Cu(111) (clean surface), ordered monolayer of the amine C4H11N (R-NH2 → RNH2*, R = butyl), coverage 4.55 molecules nm⁻², 1 per surface cell
functional: BEEF-vdW on rev-vdW-DF2 geometries
remark: this kind of calculation missed its lab check; such changes were mostly too negative
work-function modification Δϕ due to the coating: -2.72 eV